Calculated properties

the Σ3 (112) symmetric tilt grain boundary about the [11̄0] axis in CsCl-type NiAl, with an interstitial B (solute coverage 2.49 atoms/nm²) was studied in LAK + Landauer transport (remark: the same calculation in r2SCAN missed its lab check on pure metals' clean boundaries; may not be converged), where its specific resistance added to the clean boundary's equals 0.162 fΩ m², its specific resistance equals 0.468 fΩ m², its mean electron reflection probability equals 32.9 % and its Landauer conductance per area equals 0.7016 ×10¹⁵ S/m².

Within r²SCAN + Landauer transport, P substituting for Sc at the Σ11 (113)[1-10] symmetric tilt grain boundary in L12 Al3Sc (solute coverage 0.9 atoms/nm²) (remark: this method missed its lab check on pure metals' clean boundaries; may not be converged) is found to have a specific resistance added to the clean boundary's of -0.23 fΩ m², a specific resistance of 1.51 fΩ m², a mean electron reflection probability of 46.3 % and a Landauer conductance per area of 0.3069 ×10¹⁵ S/m².

Within r²SCAN + Landauer transport, Al at the (10-11)[1-210] symmetric tilt grain boundary in hcp Ru (substituting for Ru, 7.6 solute atoms per nm²) (remark: this method missed its lab check on pure metals' clean boundaries; may not be converged) is found to have a specific resistance added to the clean boundary's of 0.267 fΩ m², a specific resistance of 0.551 fΩ m², a mean electron reflection probability of 47.2 % and a Landauer conductance per area of 0.8572 ×10¹⁵ S/m².

Within r²SCAN + Landauer transport, H at the Σ3(111)[11̄0] symmetric tilt CTB of fcc Cu (interstitial solute, N/A = 3.01 nm⁻²) (remark: this method missed its lab check on pure metals' clean boundaries; the solute hardly binds there; the solute's site lies off the boundary plane; may not be converged) is found to have a specific resistance added to the clean boundary's of 0.0592 fΩ m², a specific resistance of 0.0843 fΩ m², a mean electron reflection probability of 8.60 % and a Landauer conductance per area of 1.020 ×10¹⁵ S/m².